Computed values

Crystal & Symmetry & System & Functional & Remark & Result \\
\hline
Ti$_2$NbAl$_9$ & No. 12 & - & GGA-PBEsol & - & near-Fermi-level density of states (DOS, window half-width ≈ 0.4 eV) 0.352 states/eV per atom \\
Cu2Al3 & P-3m1 & - & WC & - & near-Fermi-level density of states (DOS, window half-width ≈ 0.4 eV) 0.269 states/eV per atom \\
PbSiGe$_2$ & No. 25 & P-for-Si substitution, doped with 25% phosphorus & GGA-PBE & - & near-Fermi-level density of states (DOS, window half-width ≈ 0.4 eV) 0.179 states/eV per atom \\
SmScIr4 & F-43m & - & revPBE & doubtful & near-Fermi-level density of states (DOS, window half-width ≈ 0.4 eV) 1.609 states/eV per atom; spin polarization ratio near the Fermi energy 61.60 % \\
SrAl$_4$ & No. 139 & Y-for-Sr substitution, 1 out of 5 & GGA-PBEsol & - & near-Fermi-level density of states (DOS, window half-width ≈ 0.4 eV) 0.374 states/eV per atom \\
ZnAl$_6$ & No. 166 & neutral interstitial N, 28-atom supercell & GGA-PBE & - & near-Fermi-level density of states (DOS, window half-width ≈ 0.4 eV) 0.355 states/eV per atom \\
Ba$_2$ZrTaO$_6$ & No. 225 & - & GGA-PBE & - & near-Fermi-level density of states (DOS, window half-width ≈ 0.4 eV) 0.192 states/eV per atom \\
TaTiHf$_4$Nb$_2$Si$_8$ & No. 65 & - & TPSS & - & near-Fermi-level density of states (DOS, window half-width ≈ 0.4 eV) 0.507 states/eV per atom \\
Pt & No. 225 & - & GGA-PBE & doubtful & near-Fermi-level density of states (DOS, window half-width ≈ 0.4 eV) 1.544 states/eV per atom \\
Sr$_2$TiNbO$_6$ & No. 123 & Mn-for-Ti substitution, 1 out of 4 & r²SCAN & - & near-Fermi-level density of states (DOS, window half-width ≈ 0.4 eV) 0.180 states/eV per atom; spin polarization ratio near the Fermi energy -1.21 %; M$_{tot}$ per cell 4.393 μB; maximum local spin moment 4.015 μB \\
NbTaS$_2$Se$_2$ & - & sheet & PBE+SOC & doubtful & near-Fermi-level density of states (DOS, window half-width ≈ 0.4 eV) 0.638 states/eV per atom \\
Ag4Al & R-3m & In substituting for Ag (next to 9 Ag and 3 Al), 25% In & r2SCAN+D3(BJ) & - & near-Fermi-level density of states (DOS, window half-width ≈ 0.4 eV) 0.283 states/eV per atom \\
Ti6CSi2 & P-62m & - & LDA & - & near-Fermi-level density of states (DOS, window half-width ≈ 0.4 eV) 0.567 states/eV per atom \\
ScTaFe$_2$ & No. 225 & Mn-for-Fe substitution, 1 out of 16 & GGA-PBEsol & doubtful: the average over energy may be far from the value at the Fermi level itself, and can even change the other way & near-Fermi-level density of states (DOS, window half-width ≈ 0.4 eV) 0.458 states/eV per atom \\
Ni2AgTe4 & Fd-3m & - & LAK & - & near-Fermi-level density of states (DOS, window half-width ≈ 0.4 eV) 0.581 states/eV per atom \\
Ge$_2$SSe$_3$ & No. 156 & - & r²SCAN & - & near-Fermi-level density of states (DOS, window half-width ≈ 0.4 eV) 0.170 states/eV per atom \\
PtAgCu2 & Pmm2 & Mn substituting for Cu (next to 2 Ag, 6 Cu and 4 Pt), 25% Mn & r²SCAN & - & near-Fermi-level density of states (DOS, window half-width ≈ 0.4 eV) 0.316 states/eV per atom; spin polarization ratio near the Fermi energy -5.38 %; M$_{tot}$ per cell 4.484 μB; maximum local spin moment 4.080 μB \\
NbWSe4 & P-6m2 & V substituting for W, 1 in 4 & PBE+D3(BJ) & doubtful & near-Fermi-level density of states (DOS, window half-width ≈ 0.4 eV) 0.526 states/eV per atom \\
C15 HfW$_2$ & - & neutral interstitial O, 24-atom supercell & GGA-PBEsol & - & near-Fermi-level density of states (DOS, window half-width ≈ 0.4 eV) 0.466 states/eV per atom \\
Pd12Zr2GeSi3 & P-6 & - & r²SCAN & - & near-Fermi-level density of states (DOS, window half-width ≈ 0.4 eV) 0.342 states/eV per atom \\
bcc In & - & Cd at a substitutional site, 1 out of 32 & r²SCAN & doubtful & near-Fermi-level density of states (DOS, window half-width ≈ 0.4 eV) 0.491 states/eV per atom \\
Sn$_5$C$_4$Ge & No. 8 & neutral vacancy on the Sn sublattice (site 5 of 5), 30-atom supercell & r²SCAN & - & near-Fermi-level density of states (DOS, window half-width ≈ 0.4 eV) 0.253 states/eV per atom \\
ZrTaSnSe$_6$ & - & sheet & LDA & - & near-Fermi-level density of states (DOS, window half-width ≈ 0.4 eV) 0.307 states/eV per atom \\
LaRhGe3 & Fmm2 & neutral Ge vacancy (4-fold site), under +1.2% of biaxial strain in the (110) plane (on the ordered crystal's own axes), 25-atom cell & r²SCAN & - & near-Fermi-level density of states (DOS, window half-width ≈ 0.4 eV) 0.382 states/eV per atom \\